First-principles data

PBEsol on HSE06 geometries gives the sulfur–aluminum complex (S_O–Al_Hf) in baddeleyite-type HfO₂ (charge 0, spin 1/2, on the O site with 3 Hf at a mean 2.08 Å, about C1 symmetry, nucleus: Hf with 6 O at 2.04 to 2.24 Å and 1 S at 2.71 Å, 2.71 Å from the atom with the most spin) (remark: this charge is never the stable one; the isotropic part lacks core polarization) an isotropic hyperfine coupling constant of ¹⁷⁷Hf of 35.2 MHz and a ¹⁷⁷Hf dipolar HFC A_dip (A∥ = A_iso + 2A_dip) of 7.36 MHz.